{"formula": "AlH(CH3)F(ads) on Al3Ta(110) with Al termination", "xc": "optB88-vdW//rev-vdW-DF2", "remark": "the same calculation in rev-vdW-DF2 missed its lab check on binding energies", "adsorption Gibbs free energy ΔG_ads(T, p) at T = 200 °C and p = 10 Pa, harmonic approximation [eV]": -0.62, "adsorption Gibbs free energy ΔG_ads(T, p) at T = 300 °C and p = 10 Pa, harmonic approximation [eV]": -0.34, "adsorption Gibbs free energy ΔG_ads(T, p) at T = 400 °C and p = 10 Pa, harmonic approximation [eV]": -0.07}
{"formula": "HN(CH3)2(ads) on Al3Ti(110) with Al termination", "xc": "r2SCAN+rVV10//rev-vdW-DF2", "remark": "the same calculation in rev-vdW-DF2 missed its lab check on binding energies", "adsorption Gibbs free energy ΔG_ads(T, p) at T = 200 °C and p = 10 Pa, harmonic approximation [eV]": 0.05, "adsorption Gibbs free energy ΔG_ads(T, p) at T = 300 °C and p = 10 Pa, harmonic approximation [eV]": 0.30, "adsorption Gibbs free energy ΔG_ads(T, p) at T = 400 °C and p = 10 Pa, harmonic approximation [eV]": 0.55}
{"formula": "AlH2Cl adsorbed on Mo(110)", "xc": "optB88-vdW//rev-vdW-DF2", "remark": "the same calculation in rev-vdW-DF2 missed its lab check on binding energies; some starts fell apart, so it may be short-lived", "adsorption Gibbs free energy ΔG_ads(T, p) at T = 200 °C and p = 10 Pa, harmonic approximation [eV]": -1.76, "adsorption Gibbs free energy ΔG_ads(T, p) at T = 300 °C and p = 10 Pa, harmonic approximation [eV]": -1.51, "adsorption Gibbs free energy ΔG_ads(T, p) at T = 400 °C and p = 10 Pa, harmonic approximation [eV]": -1.27}
{"formula": "SiBr3CH3(ads) on Si-terminated MoSi2(112), tetragonal phase", "xc": "r2SCAN+rVV10//rev-vdW-DF2", "remark": "the same calculation in rev-vdW-DF2 missed its lab check on binding energies", "adsorption Gibbs free energy ΔG_ads(T, p) at T = 200 °C and p = 10 Pa, harmonic approximation [eV]": 0.74, "adsorption Gibbs free energy ΔG_ads(T, p) at T = 300 °C and p = 10 Pa, harmonic approximation [eV]": 1.00, "adsorption Gibbs free energy ΔG_ads(T, p) at T = 400 °C and p = 10 Pa, harmonic approximation [eV]": 1.25}